Computed values

- NNb (space group Fm-3m, no. 225), pure shear stress on the (110) plane in the [001] direction: r2SCAN (remark: in r2SCAN the structure is unstable, or nearly so, even before it's strained) distance between the Nb-N neighbours that the load stretches most (at 14.9% shear strain) 2.211 Å, distance between the Nb-N neighbours that the load stretches most (at 15.8% shear strain) 2.211 Å, distance between the Nb-N neighbours that the load stretches most (at 17.5% shear strain) 2.213 Å, distance between the Nb-N neighbours that the load stretches most (at 21% shear strain) 2.216 Å, distance between the Nb-N neighbours that the load stretches most (at 24.5% shear strain) 2.221 Å, distance between the Nb-N neighbours that the load stretches most (at 28% shear strain) 2.227 Å